Simulation summary

At the TASK on r²SCAN geometries level, crystalline silicon (Fd-3m) doped to 1.5×10²¹ cm⁻³ with substitutional tellurium (3.12 atomic percent) (periodic array of neutral dopants, at the undoped r2SCAN lattice, no spin-orbit coupling) (remark: not checked against measurements) shows an impurity scattering potential for electrons (rms matrix element times cell volume) at q = 1.15 Å⁻¹ and 0.13 eV from the conduction band edge of 88 eV Å³.
According to DFT-r2SCAN, SnO2 (P42/mnm) with Pb on 4.17% of the Sn sites (1.1×10²¹ cm⁻³) (periodic array of neutral dopants, at the undoped r2SCAN lattice, no spin-orbit coupling) (remark: not checked against measurements) has an impurity scattering potential for electrons (rms matrix element times cell volume) at q = 0.65 Å⁻¹ and 1.50 eV from the conduction band edge of 180 eV Å³.